Calculated properties

* HoWO4Cl (C2/m, monoclinic): r2SCAN self-trapped electron level depth 2.12 eV, self-trapping energy of the electron polaron 0.76 eV, energy level below the CBM of an electron self-trapped on W 2.12 eV